Simulation summary

formula	case	theory	remark	isotropic hyperfine parameter a(⁶⁹Ga) [MHz]	anisotropic part (A∥ − a_iso)/2 of the ⁶⁹Ga hyperfine interaction [MHz]
GaN (gallium nitride)	Co substituting for Ga (Co_Ga), charge -1, spin 3/2, about C3v symmetry, nucleus: Ga with 4 N at 1.91 to 1.97 Å, 3.17 Å from the atom with the most spin, mean of 3 alike	PBEsol on HSE06 geometries	the isotropic part lacks core polarization	5.08	0.73